According to r2SCAN+rVV10//rev-vdW-DF2, RuH2(PF3)2/RuAl(100) (Al-terminated, Al precoverage 7.4 nm⁻²) (surface cell area 1.07 nm²) (remark: the same calculation in rev-vdW-DF2 missed its lab check on clean surfaces; an adsorbed state may be short-lived) has an E_ads − E_ads(clean surface), positive if weaker of 0.26 eV.

At the harmonic transition-state theory on rev-vdW-DF2 level, I atom transfer from adsorbed SiCl2I to the Si-terminated Mo3Si(110) surface, leaving SiCl2* (remark: this method missed its lab check on barriers) shows a log10 of the forward rate coefficient in s⁻¹ at 200 °C of 11.7, a log10 of the forward rate coefficient in s⁻¹ at 300 °C of 11.9, a log10 of the forward rate coefficient in s⁻¹ at 400 °C of 12.0 and a 300 °C reverse rate constant per site at unit coverages, log10(k/s⁻¹) of 11.8.

According to ωB97M-V//ωB97X-D3(BJ), Fe(OAc)2(g) dissociating to Fe(OAc)(g) and OAc(g) (remark: not checked against measurements; a ground state's spin is unsure) has a 0 K bond dissociation energy of 5.08 eV.

According to PBE0-D3(BJ)//ωB97X-D3(BJ), the gas-phase dissociative ionization e⁻ + Rh(acac)(chd) → Rh(chd)⁺ + acac + 2 e⁻ (acac: acetylacetonato, chd: 1,3-cyclohexadiene) (remark: not checked against measurements) has a thermochemical onset at 0 K of 10.22 eV.